Computed values

DFT-r2SCAN run on half-Heusler BiLaPd finished: clamped-ion permittivity ε_∞ computed with the r2SCAN functional = 19.12